Task: estimate the DFT-r2SCAN result for CaRhAs2 (space group Pnma).
Answer: rhodium 4d occupation number per atom 8.2, Rh 4d-band center vs. EF (occupied states) -3.46 eV, arsenic 4s occupation number per atom 1.7, As 4s-band center vs. EF (occupied states) -11.50 eV, arsenic 4p occupation number per atom 3.8 and As 4p-band center vs. EF (occupied states) -3.71 eV

Task: estimate the DFT-r2SCAN result for Au2InGe (space group R-3m).
Answer: magnitude of CQ(Ge) 19.1 MHz and maximum germanium nuclear quadrupole resonance (NQR) frequency 3.18 MHz

Task: estimate the r²SCAN+rVV10 result for CsHgSbCl6 (space group P312).
Answer: Sb–Cl nearest-neighbor distance 2.67 Å, Hg–Cl nearest-neighbor distance 2.68 Å and Cs–Cl nearest-neighbor distance 3.43 Å

Task: estimate the DFT-r2SCAN result for SrCuOSe (space group P63mc).
Answer: C11 102 GPa, C12 57.5 GPa, C13 44.1 GPa, C33 78.4 GPa and C44 25.6 GPa

Q: What does DFT-r2SCAN give for Ca4GaSn (space group C2/c)?
A: The gallium 4s occupation number per atom is 1.6, the Ga 4s-band center vs. EF (occupied states) is -5.81 eV, the gallium 4p occupation number per atom is 3.5, the Ga 4p-band center vs. EF (occupied states) is -1.19 eV, the tin 5s occupation number per atom is 1.7 and the Sn 5s-band center vs. EF (occupied states) is -7.22 eV.

Task: estimate the r²SCAN with spin–orbit coupling result for LuBiV2O8 (space group I-4m2).
Answer: valence-band spin splitting 20 meV and conduction-band spin splitting 140 meV

Task: estimate the DFT-r2SCAN result for FeCo2Ni (space group Cmme).
Answer: ratio of absorption cross-section to particle volume for a small sphere suspended in water at wavelengths of 400 to 700 nm 13 μm²/μm³ and ratio of absorption cross-section to particle volume for a small sphere suspended in water at wavelengths of 700 to 1350 nm 4.4 μm²/μm³

Q: What does DFT-r2SCAN give for La5Ga2P (space group Pnma)?
A: The La–P nearest-neighbor distance is 2.95 Å and the La–Ga nearest-neighbor distance is 3.19 Å.